Simulation summary

According to r2SCAN shifted to the HSE06 gap, Fr4KLiGa2F12 (space group R-3m) has a long-wavelength refractive index of 1.53, a high-frequency dielectric constant ε∞ of 2.33, a n(589 nm) of 1.53, a long-wavelength refractive-index anisotropy of 0.000, an optical birefringence at 589 nm of 0.000 and an Abbe number Vd of 90.
At the r2SCAN shifted to the HSE06 gap level, tetragonal Sr₂Zn₃As₂O₂ (space group I4/mmm, No. 139) shows a long-wavelength refractive index of 2.82, a high-frequency dielectric constant ε∞ of 7.94, a n(589 nm) of 3.13, a long-wavelength refractive-index anisotropy of 0.021, an optical birefringence at 589 nm of 0.021 and a direct optical absorption onset E_onset at 1 μm⁻¹ of 1.86 eV.
At the r2SCAN shifted to the HSE06 gap level, SrRuF6 (space group R-3m) shows a long-wavelength refractive index of 1.66, a high-frequency dielectric constant ε∞ of 2.75, a n(589 nm) of 1.69, a long-wavelength refractive-index anisotropy of 0.054, an optical birefringence at 589 nm of 0.053 and a direct optical absorption onset E_onset at 1 μm⁻¹ of 2.58 eV.
At the r2SCAN+rVV10 shifted to the HSE06 gap level, monoclinic C₁₂H₁₈N₂O₄ (space group P2₁, No. 4) shows a long-wavelength refractive index of 1.63, a high-frequency dielectric constant ε∞ of 2.66, a n(589 nm) of 1.65, a long-wavelength refractive-index anisotropy of 0.075, an optical birefringence at 589 nm of 0.082 and an Abbe number Vd of 51.
At the r2SCAN+rVV10 shifted to the HSE06 gap level, triclinic (C₈H₁₄N₂)Cl₂ (space group P-1, No. 2) shows a long-wavelength refractive index of 1.74, a high-frequency dielectric constant ε∞ of 3.04, a n(589 nm) of 1.78, a long-wavelength refractive-index anisotropy of 0.236, an optical birefringence at 589 nm of 0.265 and an Abbe number Vd of 30.
At the r2SCAN shifted to the HSE06 gap level, hexagonal sodium carbonate shows a long-wavelength refractive index of 1.50, a high-frequency dielectric constant ε∞ of 2.26, a n(589 nm) of 1.51, a long-wavelength refractive-index anisotropy of 0.129, an optical birefringence at 589 nm of 0.136 and an Abbe number Vd of 61. When Na2CO3 (phase not stated) is measured, the refractive index is 1.535 (single listed value).
According to r2SCAN shifted to the HSE06 gap, Sr4MnN4 (space group Pnma) has a long-wavelength refractive index of 2.36, a high-frequency dielectric constant ε∞ of 5.59, a n(589 nm) of 2.41, a long-wavelength refractive-index anisotropy of 0.176, an optical birefringence at 589 nm of 0.098 and a direct optical absorption onset E_onset at 1 μm⁻¹ of 1.86 eV.
At the r2SCAN shifted to the HSE06 gap level, tetragonal NaLi₂AsS₄ (space group I-42m, No. 121) shows a long-wavelength refractive index of 2.11, a high-frequency dielectric constant ε∞ of 4.45, a n(589 nm) of 2.20, a long-wavelength refractive-index anisotropy of 0.042, an optical birefringence at 589 nm of 0.049 and an Abbe number Vd of 17.
According to r2SCAN+U shifted to the HSE06 gap, tetragonal MnHfTiO₆ (space group P4₂nm, No. 102) has a long-wavelength refractive index of 2.40, a high-frequency dielectric constant ε∞ of 5.74, a n(589 nm) of 2.53, a long-wavelength refractive-index anisotropy of 0.127, an optical birefringence at 589 nm of 0.131 and a direct optical absorption onset E_onset at 1 μm⁻¹ of 3.13 eV.
According to r2SCAN+U shifted to the HSE06 gap, monoclinic Li₂CrCl₄ (space group C2/c, No. 15) has a long-wavelength refractive index of 1.70, a high-frequency dielectric constant ε∞ of 2.89, a n(589 nm) of 1.72, a long-wavelength refractive-index anisotropy of 0.043, an optical birefringence at 589 nm of 0.044 and an Abbe number Vd of 41.
According to r2SCAN shifted to the HSE06 gap, monoclinic Ag₂NiMn₂S₆ (space group C2/m, No. 12) has a long-wavelength refractive index of 3.63, a high-frequency dielectric constant ε∞ of 13.2, a n(589 nm) of 3.04, a long-wavelength refractive-index anisotropy of 0.837, an optical birefringence at 589 nm of 1.545 and a direct optical absorption onset E_onset at 1 μm⁻¹ of 1.16 eV.
According to r2SCAN shifted to the HSE06 gap, rhombohedral Mg₂Pt₃O₈ (space group R-3m, No. 166) has a long-wavelength refractive index of 2.28, a high-frequency dielectric constant ε∞ of 5.19, a n(589 nm) of 2.37, a long-wavelength refractive-index anisotropy of 0.124, an optical birefringence at 589 nm of 0.126 and an Abbe number Vd of 19.
At the r2SCAN+rVV10 shifted to the HSE06 gap level, monoclinic Ba₃OSeS (space group P2₁/m, No. 11) shows a long-wavelength refractive index of 2.03, a high-frequency dielectric constant ε∞ of 4.14, a n(589 nm) of 2.14, a long-wavelength refractive-index anisotropy of 0.048, an optical birefringence at 589 nm of 0.083 and a direct optical absorption onset E_onset at 1 μm⁻¹ of 2.93 eV.
According to r2SCAN+rVV10 shifted to the HSE06 gap, Ba2AgP (space group R3m) has a long-wavelength refractive index of 3.06, a high-frequency dielectric constant ε∞ of 9.36, a n(589 nm) of 3.67, a long-wavelength refractive-index anisotropy of 0.102, an optical birefringence at 589 nm of 0.868 and a direct optical absorption onset E_onset at 1 μm⁻¹ of 1.46 eV.
At the r2SCAN+U shifted to the HSE06 gap level, tetragonal Na₂NiNpO₆ (space group I4/mmm, No. 139) shows a long-wavelength refractive index of 2.62, a high-frequency dielectric constant ε∞ of 6.87, a n(589 nm) of 3.31, a long-wavelength refractive-index anisotropy of 0.485, an optical birefringence at 589 nm of 1.161 and a direct optical absorption onset E_onset at 1 μm⁻¹ of 1.93 eV.
At the r2SCAN shifted to the HSE06 gap level, monoclinic NH₄ScAs₂O₇ (space group P2₁/c, No. 14) shows a long-wavelength refractive index of 1.66, a high-frequency dielectric constant ε∞ of 2.77, a n(589 nm) of 1.68, a long-wavelength refractive-index anisotropy of 0.029, an optical birefringence at 589 nm of 0.031 and an Abbe number Vd of 49.
According to r2SCAN+rVV10 shifted to the HSE06 gap, cubic Cs₂NaZrCl₆ (space group Fm-3m, No. 225) has a long-wavelength refractive index of 1.79, a high-frequency dielectric constant ε∞ of 3.20, a n(589 nm) of 1.62, a direct optical absorption onset E_onset at 1 μm⁻¹ of 1.66 eV, a calculated absorption threshold measured from the band-gap energy of 0.20 eV and a direct optical absorption onset E_onset at 10 μm⁻¹ of 1.66 eV.
At the r2SCAN+U shifted to the HSE06 gap level, tetragonal Ca₂FeAsO₆ (space group P4mm, No. 99) shows a long-wavelength refractive index of 1.93, a high-frequency dielectric constant ε∞ of 3.74, a n(589 nm) of 1.98, a long-wavelength refractive-index anisotropy of 0.007, an optical birefringence at 589 nm of 0.009 and an Abbe number Vd of 27.
At the r2SCAN shifted to the HSE06 gap+SOC level, trigonal BiTiNbO₆ (space group P-31c, No. 163) shows a long-wavelength refractive index of 2.42, a high-frequency dielectric constant ε∞ of 5.88, a n(589 nm) of 2.56, a long-wavelength refractive-index anisotropy of 0.043, an optical birefringence at 589 nm of 0.035 and a direct optical absorption onset E_onset at 1 μm⁻¹ of 2.86 eV.
According to r2SCAN shifted to the HSE06 gap+SOC, trigonal CsRb₂Bi₂Cl₉ (space group P-3m1, No. 164) has a long-wavelength refractive index of 1.94, a high-frequency dielectric constant ε∞ of 3.77, a n(589 nm) of 2.06, a long-wavelength refractive-index anisotropy of 0.010, an optical birefringence at 589 nm of 0.015 and an Abbe number Vd of 8.2.
According to r2SCAN+rVV10 shifted to the HSE06 gap, tetragonal RaIn₂Po₄ (space group I422, No. 97) has a long-wavelength refractive index of 3.08, a high-frequency dielectric constant ε∞ of 9.51, a n(589 nm) of 4.45, a long-wavelength refractive-index anisotropy of 0.387, an optical birefringence at 589 nm of 0.700 and a direct optical absorption onset E_onset at 1 μm⁻¹ of 1.70 eV.
At the r2SCAN+rVV10 shifted to the HSE06 gap level, LiPb2NpTe4 (space group P2/m) shows a long-wavelength refractive index of 3.41, a high-frequency dielectric constant ε∞ of 11.7, a n(589 nm) of 3.99, a long-wavelength refractive-index anisotropy of 0.145, an optical birefringence at 589 nm of 0.531 and a direct optical absorption onset E_onset at 1 μm⁻¹ of 1.41 eV.
According to r2SCAN shifted to the HSE06 gap, rhombohedral Sc₃IrO₆ (space group R-3, No. 148) has a long-wavelength refractive index of 2.14, a high-frequency dielectric constant ε∞ of 4.59, a n(589 nm) of 2.20, a long-wavelength refractive-index anisotropy of 0.000, an optical birefringence at 589 nm of 0.003 and an Abbe number Vd of 28.
At the r2SCAN shifted to the HSE06 gap level, trigonal Tl₂Pt₃SnS₆ (space group P-3m1, No. 164) shows a long-wavelength refractive index of 3.02, a high-frequency dielectric constant ε∞ of 9.12, a n(589 nm) of 3.65, a long-wavelength refractive-index anisotropy of 0.088, an optical birefringence at 589 nm of 0.297 and a direct optical absorption onset E_onset at 1 μm⁻¹ of 2.13 eV.